DFT results

With vdW-DF, we obtain for the Sr3Ir2Ga4 (010) surface in C2/m (film thickness 4.5 Å) a workfunction of 2.4 eV.
Calculations on the (110) surface of NbNiCuAl in F-43m (8.5 Å film) with MGGAC yield a workfunction of 4.7 eV.
With HSE12, we obtain for the (010) surface of AlCu in P21/m (6.0 Å film) (remark: doubtful) a workfunction of 4.6 eV.
Calculations on a (001) film of ZrTi3Nb3 (about 15 Å thick (on the ordered crystal's own axes), with Sc for the outermost Zr) with OFR2 yield a workfunction of 3.2 eV.
Calculations on a 2D form of ordered WSe0.5Te1.5 in Pm (4 ML) with r2SCAN-L (remark: doubtful) yield a workfunction of 4.4 eV.
Calculations on the point defect S_Te (5-fold site) in a sheet of InSbTe2 (1-in-16 replacement) with PBEsol yield a workfunction of 4.0 eV.
With r²SCAN, we obtain for the Sc5Co4Pd (110) surface in P4/mmm (film thickness 6.5 Å) a workfunction of 3.9 eV.
Calculations on the TaWN (10-10) surface in P31m (film thickness 9.0 Å) with r²SCAN yield a workfunction of 4.3 eV.
Calculations on a (100) film of FeSb2O6 (about 9 Å thick) with PBEsol yield a workfunction of 5.9 eV.
Calculations on the CoCu2Al8 (001) surface in C2/m (film thickness 14.9 Å) with vdW-DF-C09 yield a workfunction of 4.1 eV.
With PBEsol, we obtain for the La2NiGa10 (101) surface in I4/mmm (film thickness 12.7 Å) a workfunction of 4.2 eV.
Calculations on a sheet of TaPtSe5 in Cmcm (2 layers) with r2SCAN+D3(BJ) yield a workfunction of 5.6 eV.